When Ti on Si's site next to interstitial H in 4H-SiC (P63mc) (4H polytype, charge 0, spin 1/2, on the quasi-cubic site of Si, about Cs symmetry, nucleus: Si with 4 C at 1.84 to 1.93 Å, 2.83 Å from the atom with the most spin) is calculated with HSE06 (remark: this charge is never the stable one; the isotropic part lacks core polarization), the A_iso(²⁹Si) is -44.5 MHz and the axial spin-dipolar term b of the ²⁹Si A-tensor (A∥ = a_iso + 2b) is -1.23 MHz.
When tetragonal Sn (No. 141) (β-Sn structure, uniaxial tension along [110], other stress components relaxed) is calculated with r²SCAN, the bond length d of the most stretched Sn–Sn pair at a tensile strain of 12.5% is 3.171 angstrom and the bond length d of the most stretched Sn–Sn pair at a tensile strain of 15% is 3.186 angstrom.
When Cd migration by the interstitial mechanism in TiSi (Pnma) (axes b < c < a) is calculated with r²SCAN (remark: not checked against measurements), the migration energy for three-dimensional diffusion is 2.37 eV, the highest saddle-point energy along the Cd diffusion path relative to bulk Cd is 8.24 eV, the energy of the true interstitial relative to the lowest-energy configuration, in which it occupies a host site is 1.00 eV and the migration barrier for purely interstitial diffusion, without occupying a host lattice site is 1.36 eV.
We ran RPBE on gallium solute at the Σ9 (114)[1-10] coincidence-site-lattice symmetric tilt boundary in bcc molybdenum (one solute per 0.84 nm² of boundary area) (remark: the same calculation in r2SCAN missed its lab check) and found that its E_seg at the most favorable segregation site, relative to a substitutional site in bulk Mo (negative if bound) is -0.66 eV.
We ran HSE06-D3(BJ)//r²SCAN+rVV10 on a neutral Se atom on As's site in adsorbate-free InAs(110) (slab model with a 1.57 nm² lateral cell) (remark: r2SCAN+rVV10 missed its lab check; its electronic state is in doubt; may include the trapping of the dopant's carrier) and found that its E(top layer) − E(layer 6) is -0.76 eV, its E_seg(6→2), negative = favourable is -0.26 eV, its E_seg (layer 6 → layer 3), negative if favorable is -0.05 eV and its segregation energy from layer 6 to layer 4, negative if favorable is -0.02 eV.
We ran rev-vdW-DF2 with HSE06 band edges on substitutional W on the La site (W_La) in cubic La2O3 (24d Wyckoff site, 6-fold oxygen coordination, average distance 2.45 Å, chemical potentials equal to those of the pure elements) (remark: not checked against measurements) and found that its formation energy with the Fermi level at midgap is 3.56 eV and its lowest-formation-energy charge state at midgap is 3 e.
When Tm-doped polar orthorhombic Hf0.5Zr0.5O2 (Pca2₁) with Tm on 6.25% of cation sites and charge-compensating vacancies on 1.56% of O sites (stress-free, one Hf15Zr15Tm2O63 SQS, most favourable unconstrained ferroelectric reversal path identified in a cell of 32 f.u.) is calculated with r²SCAN+rVV10 (remark: not checked against measurements), the energy barrier for polarization reversal is 40.5 meV per formula unit.
When an O atom (bonded to 4 In at 2.12 to 2.62 Å) in amorphous In-Zn-O with In:Zn = 5:1 (undefected host, quenched structure no. 3) is calculated with r²SCAN (remark: such values missed their lab check; a learned potential made the glass), the ¹⁷O NMR quadrupolar coupling parameter C_Q is 3.73 MHz and the asymmetry parameter of the nuclear quadrupole interaction is 0.29.